revTPSS run on Ti₅TaSiC₃ [P3m1] finished: reflectance at 589 nm = 51.41 %, refractive index at 589 nm = 3.153, extinction coefficient at 589 nm = 2.951, refractive index at 193 nm = 1.582, extinction coefficient at 193 nm = 2.321
HSE06+BSE run on MgSnSi₂O₇ [C2], in the unit cell of MgTiSi₂O₇ finished: reflectance at 589 nm = 8.257 %, refractive index at 589 nm = 1.806